DFT results

At the PBEsol on HSE06 geometries level, a Si-site vacancy paired with a Ti-on-Si substitution in 4H-SiC (4H polytype, charge -2, spin 1, on the hexagonal site of Si and the quasi-cubic site of Si, about Cs symmetry) shows a total spin population on the C atoms of 1.85 electrons, a total spin population on the Si atoms of 0.15 electrons and a total spin population on the Ti atoms of 0.00 electrons.
According to r2SCAN-D4/SMD//B3LYP-D4, the aqueous cleavage of the Si-O bond of Si(OSi(OH)3)2(OH)-OSi(OH)3 (a cluster model of SiO2) by F⁻ (3 further explicit waters, etchant at 1 mol/L, associative path) (remark: this method missed its lab check) has a largest free energy barrier at 25 °C measured from the reactants or any preceding minimum of 61.9 kJ mol⁻¹ and a decadic logarithm of the Eyring–Polanyi rate per bond in s⁻¹ at 25 °C with etchant at 1 mol dm⁻³ of 2.0.
According to RPBE ΔSCF on r2SCAN+rVV10 geometries, a surface Ru atom (bonded to 6 Al and 4 Ru, and to 2 I and Ti of the adsorbate; 0.4 Å above the adsorbate-free surface's top heavy atom) beside intact adsorbed TiI4 on bare RuAl (110) substrate (coverage 1.00 per nm²) (remark: its lab check passed, but had no case like this; partly dissociated, with a bond stretched by over 18%; at best metastable, as a reacted form is lower) has a ruthenium 3d5/2 core-electron binding energy shift (ΔCEBE) from the same level in the substrate of 0.36 eV.
At the PBE0-D3(BJ) level, gaseous Zn(SiH3)2 shows a R(Zn-Si), central atom-ligand of 2.372 angstrom, an IAO net atomic charge on the central zinc atom of 0.96 e and a QTAIM charge on the central Zn of 0.30 e.
According to ωB97M-V without VV10//ωB97X-D3(BJ), gaseous HfCl4(SMe2) (name: tetrachloro(dimethyl sulfide)hafnium) (remark: not checked against measurements) has an electronic contribution to the mean static polarizability of 21.1 Å3.
According to r2SCAN molecular dynamics, one impact of a neutral 5 eV F atom on clean (-111) surface of monoclinic HfO2 (incident along the normal, on a line that passes 0.80 Å from O 1.2 Å below the top and 1.59 Å from Hf 1.2 Å below the top, slab at 0 K, depths below the host's highest atom, negative above it) (remark: one trajectory, not a mean) has a projectile depth after 59.1 fs of 0.14 angstrom, a projectile depth after 87.6 fs of 0.03 angstrom, a projectile depth after 114.6 fs of 0.39 angstrom, a projectile depth after 144.6 fs of 0.11 angstrom, a projectile depth after 210.6 fs of -0.55 angstrom and a projectile depth after 252.3 fs of -0.68 angstrom.
At the scalar-relativistic r2SCAN level, a single gas-phase pair of neutral Te and W atoms (lowest electronic state found, the interaction energy over the bare nuclei's repulsion) (remark: not checked against measurements) shows a φ(r = 0.9 Å) of 0.00763 and a φ(r = 1 Å) of 0.00541.
At the optB88-vdW//rev-vdW-DF2 level, the reaction SiBrN(CH3)2* → N(CH3)2* + SiBr* on Si-terminated TiSi(210) (axes b < c < a) (remark: not checked against measurements) shows a reaction energy E_rxn, non-interacting separate adsorbates of 0.54 eV.
At the LAK + Boltzmann transport with a constant mean free path level, LuPtSn (P-62m, #189) (r2SCAN structure) (remark: the same calculation in r2SCAN missed its lab check; so anisotropic that a polycrystal's value can lie far from the mean) shows an effective carrier density derived from the magnitude of the averaged Hall coefficient at 295 K of 0.507 ×10²² cm⁻³ and a Hall mobility per nanometre of carrier mean free path (T = 295 K) of 4.63 cm²/Vs.
At the transition-state theory on r2SCAN+rVV10 with PBEsol's prefactor level, an isolated Co adatom on a pseudomorphic Ni monolayer on Cu(100) (remark: not checked against measurements; the added element's arrangement is assumed; the prefactor is assumed, and may be tenfold off) shows a rate constant kex(25 °C) per path for exchange with a surface atom of 0.20 s⁻¹, a rate constant kex(100 °C) per path for exchange with a surface atom of 96 s⁻¹, a rate constant kex(250 °C) per path for exchange with a surface atom of 110000 s⁻¹ and a rate constant kex(400 °C) per path for exchange with a surface atom of 5.4e+06 s⁻¹.
According to PBEsol + defect scattering theory, an Al interstitial in Al3Sc (Pm-3m, #221) (remark: not checked against measurements) has a dρ_0/dc (c → 0) of 9.10 μΩ cm per at.%.
At the r2SCAN+rVV10//rev-vdW-DF2 level, an adlayer of CH3C on the Al-terminated (110) surface of Al3Ti (1.4 nm² cell) (remark: not checked against measurements) shows an E_f per adsorbate at 0.7 nm⁻² (average, referenced to CH4(g) and H2(g)) of 2.18 eV, an E_f per adsorbate at 2.9 nm⁻² (average, referenced to CH4(g) and H2(g)) of 2.22 eV, an E_f per adsorbate at 4.3 nm⁻² (average, referenced to CH4(g) and H2(g)) of 2.26 eV and an E_f per adsorbate at 5.0 nm⁻² (average, referenced to CH4(g) and H2(g)) of 2.32 eV.
According to ωB97M-V/SMD//B3LYP-D4, the intermediate in the aqueous cleavage of the B-O bond of [B(OH)2F-OSiH3]⁻ (a cluster model of borosilicate glass) by water (helped by H3PO4) (3 further explicit waters, etchant at 1 mol/L, dissociative path; at this point: with the bond broken and nothing in its place) has an IAO net charge q(B) of the central atom of 1.06 e and an IAO charge q(O) of the leaving atom of -0.94 e.
At the DFT-HSE06 level, V_O + 2 H near the amorphous SiO2/amorphous InGaZnO4 interface, model 2 (5.7 Å into the amorphous SiO2 from interface 1) (remark: one site in one model) shows a net spin moment of the cell at charge 0 of 0.00 μB.
At the r2SCAN+rVV10 level, a free-standing (110) slab of polar orthorhombic (Pca21) Hf0.5Zr0.5O2 with 8 cation layers (polar axis c, Hf and Zr in alternate planes, at -1.5% biaxial strain, bare) (remark: not checked against measurements) shows an in-plane normal stress of the equally strained bulk along the 4.99 Å lattice vector (positive in tension) of -6.63 GPa, a tension-positive in-plane stress of the strain-matched bulk at right angles to the 4.99 Å cell edge of -7.35 GPa, a σ12 magnitude for bulk material strained to match the film (axis 1 along the 4.99 Å cell edge, axis 2 in-plane) of 0.02 GPa, a tensile surface stress along the 4.99 Å in-plane lattice vector (compression negative) of -2.88 N/m, a transverse surface stress (90° to the 4.99 Å cell axis, tensile > 0) of 0.89 N/m and a surface shear stress magnitude along the 4.99 Å cell vector of 0.02 N/m.
At the ωB97M-V//ωB97X-D3(BJ) level, the gas-phase dissociation TiEtCl⁻ (rearranged) → TiCl⁻ + C2H5 (remark: not checked against measurements; a ground state's spin is unsure) shows a ΔE_diss(0 K) of 2.05 eV.
According to optB88-vdW//rev-vdW-DF2, Al(CH3)(ads) on Ru(10-15) (remark: the same calculation in rev-vdW-DF2 missed its lab check) has a formation energy (reference species: Al(s), CH4(g), H2(g)) of -1.75 eV.
According to DFT-PBEsol, the band of the bend of OH bonded to Ta (the 2nd highest in wavenumber of 3 such; 2 modes per cell) on amorphous Ta2O5 with a surface OH density of 4.7 nm⁻² (1.3 nm² cell) (remark: not checked against measurements; one small patch, and a learned potential made the glass) has an IR intensity per cell with the field normal to the surface of 71 km/mol.
According to DFT-HSE06, Fe on Si's site in α-quartz SiO2 (P3221) (charge +1, spin 3/2, about C2 symmetry, nucleus: O with 1 Fe at 1.69 Å and 1 Si at 1.69 Å, 1.69 Å from the atom with the most spin, mean of 2 alike) has an atomic p spin population ρp (PAW sphere) of 0.013 electrons.
At the a collision-limit estimate on PBE0-D3(BJ) level, the gas-phase reaction Ti(NMe2)3(Me-amd) → Ti(NMe2)2(Me-amd) + NMe2 (Me-amd: N,N'-dimethylacetamidinato) (remark: not checked against measurements) shows a log10(k∞,max/s⁻¹) at 200 °C of -7.2, a log10(k∞,max/s⁻¹) at 300 °C of -2.4 and a log10(k∞,max/s⁻¹) at 400 °C of 1.0.
At the HSE06 on r2SCAN geometries level, an O atom (neighbours Zn at 1.91 Å (which has 3 O), Ga at 1.91 Å (3 O), Zn at 1.92 Å (4 O), Zn at 2.11 Å (4 O); 2.74 Å from the defect) at an O vacancy (charge 0; the missing O was bonded to 1 In, 1 Ga and 1 Zn; nearest metals In at 1.4 Å, Ga at 1.4 Å, Zn at 2.6 Å, Zn at 3.4 Å and Zn at 3.5 Å) in amorphous InGaZnO4 of low density (5.24 g/cm³) (remark: such values missed their lab check; a learned potential made the glass) shows a ¹⁷O quadrupolar coupling constant C_Q of -2.11 MHz and an asymmetry parameter η of the electric field gradient tensor of 0.71.
At the RPBE//rev-vdW-DF2 level, the reaction HCN* → CN* + H* on Si-terminated NbSi2(10-12) (remark: not checked against measurements) shows a reaction energy E_rxn, non-interacting separate adsorbates of 0.33 eV.
At the r2SCAN-D4/SMD//B3LYP-D4 level, the aqueous Ge(OH)3-OSiH3 + H3PO4 reaction (Ge–O cleavage, SiGe oxide cluster model) (3 further explicit waters, etchant at 1 mol/L, associative path) (remark: this method missed its lab check; the change with temperature is unreliable) shows a decadic logarithm of the Eyring–Polanyi rate per bond in s⁻¹ at 80 °C with etchant at 1 mol dm⁻³ of 6.7 and a decadic logarithm of the Eyring–Polanyi rate per bond in s⁻¹ at 160 °C with etchant at 1 mol dm⁻³ of 5.8.
According to r2SCAN+rVV10, Ru(acac)3 adsorbed on Mo(110), with half a layer of O in threefold hollows (2×1) (coverage 0.55 per nm², intact) (remark: partly dissociated, with a bond stretched by over 18%) has a net Bader charge of the adsorbate of -0.06 e, a work function change upon adsorption of -1.42 eV and an absolute Hirshfeld spin moment of the adsorbate of 0.86 μB.
According to PBE0-D3(BJ)//ωB97X-D3(BJ), the gas-phase ion-pair formation e⁻ + HfCpCl3 → HfCpCl2⁺ + Cl⁻ + e⁻ (remark: not checked against measurements) has a thermodynamic threshold (T = 0 K) of 8.21 eV.
According to CCSD(T)//ωB97X-D3(BJ), the gas-phase dissociative ionization e⁻ + BHF → BH⁺ + F + 2 e⁻ (remark: not checked against measurements) has a thermodynamic threshold (T = 0 K) of 15.99 eV.
At the optB88-vdW//rev-vdW-DF2 level, cyclo[CCH2CCHCHCHCHCH] adsorbed on Si-terminated PtSi(011) (axes b < a < c) (remark: the same calculation in rev-vdW-DF2 missed its lab check) shows a formation energy relative to CH4(g) and H2(g) of 8.80 eV.
According to PBE0-D3(BJ), the gas-phase reaction NiCl2(NCMe) → NiCl2 + MeCN (NCMe: acetonitrile) (remark: this method missed its lab check) has a ΔH_diss(298 K) of the bond of 89.1 kJ mol⁻¹ and a ΔS of reaction at T = 298 K and p = 1 bar of 100 J/(mol K).
At the one-shot HSE06 on r2SCAN+rVV10 orbitals and geometries level, a free-standing (11-20) film of 10 cation layers cut from wurtzite (P63mc) ZnO (with 1 HF taken up on each face per 29 Å² cell) (remark: not checked against measurements; sensitive to the arrangement of H) shows a change in ionization potential relative to the bare film (from the bulk VBM, averaged over both surfaces) of 0.87 eV.
According to r2SCAN+rVV10//rev-vdW-DF2, C2H5 adsorbed on Ni(111) (0.85 nm² cell) (remark: not checked against measurements) has an E_f per adsorbate at 1.2 nm⁻² (average, referenced to CH4(g) and H2(g)) of 1.05 eV, an E_f per adsorbate at 2.4 nm⁻² (average, referenced to CH4(g) and H2(g)) of 1.06 eV, an E_f per adsorbate at 3.5 nm⁻² (average, referenced to CH4(g) and H2(g)) of 1.07 eV, an E_f per adsorbate at 4.7 nm⁻² (average, referenced to CH4(g) and H2(g)) of 1.06 eV, an E_f per adsorbate at 5.9 nm⁻² (average, referenced to CH4(g) and H2(g)) of 1.25 eV and an E_f per adsorbate at 7.1 nm⁻² (average, referenced to CH4(g) and H2(g)) of 1.35 eV.
According to DD-r2SCAN, a Li interstitial paired with a lattice vacancy in diamond cubic Si (Fd-3m, #227) (net spin 3 μB at charge 0 and 2 μB at charge -1) (remark: the spin is unsure; such values missed their lab check) has a full width at half maximum of the emission band at 0 K for hole capture at charge -1 of 0.11 eV.
At the r2SCAN + Landauer transport level, the MnP-type NiSi(010) / 4 atomic planes of bcc Ta(110) / bcc W(110) junction (listed from the bottom up, matched at 3:11:12 surface cells, strained by up to 0.9%, each crystal's close-packed rows turned from the last one's by 7° then 29°) (remark: this method missed its lab check on sharp joins of pure metals; an idealized interface; a lower structure may exist) shows an areal resistance of 3.39 fΩ m², a mode-averaged reflection probability of electrons injected from the bottom NiSi electrode of 63.4 %, an average electron reflection coefficient, incident from the top W of 74.7 % and a Landauer conductance per unit area of 0.2036 ×10¹⁵ S/m².